{"formula": "VAm6O12", "sg": "R-3", "xc": "r2SCAN meta-GGA", "total DOS at the Fermi energy calculated with SOC [per eV per atom]": 0.61}
{"formula": "Ga7Ag3", "sg": "C2/m", "xc": "r2SCAN meta-GGA", "shortest Ag–Ga distance [Å]": 2.69, "minimum Ga–Ga interatomic distance [Å]": 2.71}
{"formula": "Ba2GeSe", "sg": "Cmcm", "xc": "r2SCAN+rVV10", "avg. Bader charge (Ba) [e]": 1.30, "avg. Bader charge (Ge) [e]": -1.14, "avg. Bader charge (Se) [e]": -1.45}
{"formula": "Sr3CuIrO6", "sg": "C2/c", "xc": "r2SCAN meta-GGA", "conduction-band effective mass [mₑ]": 15.00}
{"formula": "Cu4Ge", "sg": "I4/m", "xc": "r2SCAN meta-GGA", "rigidity modulus [GPa]": 50.9, "Young's modulus of elasticity [GPa]": 137, "Poisson's ratio ν": 0.35, "theoretical density [g cm⁻³]": 8.92, "inverse volume compressibility [GPa]": 148, "universal anisotropy factor A_U": 1.1}
{"formula": "CrPb2F6", "sg": "P-1", "xc": "r2SCAN+U", "m_e* at 21° from the (010) plane normal [mₑ]": 1.1, "electron mass in a direction 15° away from the perpendicular to the b–c plane [mₑ]": 1.2, "m_e* at 14° from c [mₑ]": 2.2}
{"formula": "Sc6MnO12", "sg": "R-3", "xc": "r2SCAN+U", "in-plane electron effective mass m*_ab [mₑ]": 0.98, "conduction-band effective mass along c [mₑ]": 2.0}
{"formula": "NiCaO3", "sg": "P6_3/mmc", "xc": "r2SCAN+U", "in-plane (ab) hole effective mass [mₑ]": 1.2, "hole effective mass along the c axis [mₑ]": 3.0}